PET-OMat-S (machine-learned potential) predicts that Ca2Ru4B2SnSi3 in I4mm, tetragonal has a heat of formation of -0.46 eV atom⁻¹.
r²SCAN+SOC gives a (11-20)-oriented surface of zirconium sulfide Zr2S3 in R-3, rhombohedral (6.1 Å film) a work function Φ of 4.36 eV.
DFT-HSE06 predicts that the Ba-Ir-Pd-Ga compound BaIr2PdGa4 in R-3m, rhombohedral (remark: doubtful: it includes the strain energy of another functional's geometry) has a heat of formation of -0.61 eV atom⁻¹.
MACE-MPA-0 (machine-learned potential) predicts that UFeSi in Pnma has a heat of formation of -0.46 eV atom⁻¹.
optPBE-vdW gives a film with its surfaces parallel to the (010) planes of magnesium cadmium zinc telluride MgCdZn3Te5 (about 9 Å thick (on the ordered crystal's own axes), with O for the outermost Te) a calculated electronic band gap of 1.01 eV.
DFT (LDA) gives the Ir-Co-Ga compound IrCoGa2 in P4/mmm, tetragonal an electronic density of states near the Fermi level (within about 0.2 eV) of 0.487 states/eV per atom, a Fermi-surface average of vF of 3.363 10⁵ m/s and a max. atomic spin moment ms of 0.000 μ_B.
DFT (LDA) gives rock-salt InAs in Fm-3m, cubic an electronic density of states near the Fermi level (within about 0.4 eV) of 0.551 states/eV per atom.
r²SCAN+rVV10 gives Zr replacing Lu (site 3 of 4) in strontium lutetium oxide Sr3Lu4O9 in R3, rhombohedral (1 in 8) a ΔE_sub of 1.07 eV.
PBEsol+DMFT predicts that MnFe5Pd2 in Cmmm has a largest screened d-shell local moment in the paramagnetic phase of 3.759 μ_B and a largest instantaneous d-shell magnetic moment of 3.877 μ_B.
DFT-r2SCAN gives substitutional Ir in alpha-Sn (1 in 32) an electronic density of states near the Fermi level (within about 0.4 eV) of 0.203 states/eV per atom.
DFT-HSE06 gives Ce replacing Y in 2H-YCuO2 in P6_3/mmc, hexagonal (1 in 8) a calculated occupied-unoccupied gap of 2.299 eV, a total spin moment per cell of 1 μ_B and a max. atomic spin moment ms of 0.919 μ_B.
PET-OMat-S (machine-learned potential) predicts that Al replacing Ge in Zr2TiGeO8 in I-4, tetragonal (1 in 4) has a ΔE_sub of -2.01 eV.
DFT-HSE06 gives SrNi4P2 in P42/mnm an electronic density of states near the Fermi level (within about 0.4 eV) of 0.486 states/eV per atom.
DFT-HSE06 predicts that Te replacing Al in magnesium aluminum oxide MgAl2O4 in I4_1/amd, tetragonal (1 in 8) has a calculated widest band gap in the vicinity of the Fermi level of 1.737 eV, a calculated occupied-unoccupied gap of 1.737 eV, a total spin moment per cell of 1 μ_B and a max. atomic spin moment ms of 0.510 μ_B.
PET-OMat-S (machine-learned potential) gives a neutral As antisite on the Sb site in InAl3As3Sb in P3m1, trigonal (32-atom cell, from the pure elements) an energy of formation of -0.71 eV.
LDA (VWN) predicts that In substituting for Ge in Zr3RuAl3Ge2 in P31m (1 in 6) has an electronic density of states near the Fermi level (within about 0.4 eV) of 0.547 states/eV per atom.